Crystal, Symmetry, System, Functional, Result
TiSn2Si3O12, "P2, monoclinic", -, SevenNet-0+D3(BJ) (machine-learned potential), bulk modulus B_0 23 GPa
antifluorite dimagnesium plumbide, -, "aluminum substitutional on lead, 25% Al doping", PBE, electronic DOS in a window of about ±0.4 eV centered on the Fermi energy 0.277 states/eV per atom